Simulation summary

## PbCd₃S₄(010) surface in #8, slab thickness = 8.4 Å
GGA-PBEsol results
electron affinity: 3.74 eV

## SiGe(001) surface in #51, H-passivated thin film, t = 16.6 Å
vdW-DF-cx results
electron affinity: 3.72 eV